Computed values

Task: estimate the SevenNet-0+D3(BJ) (machine-learned potential) result for Na_Ag (5-fold site) in Ag6SiSO8 (space group I4_1/amd, tetragonal) (1/12 substitution).
Answer: substitution energy E_sub -2.68 eV

Q: What does r2SCAN meta-GGA give for YZr5Zn6 (space group Immm, orthorhombic)?
A: The E_f is -0.31 eV/atom.

Q: What does HISS give for ScPdCuSn (space group F-43m)?
A: The DOS near EF (about ±0.4 eV) is 0.216 states/eV per atom.

Task: estimate the optPBE-vdW result for Zr2Ni2Ag (space group P4/mbm).
Answer: E_f -0.40 eV/atom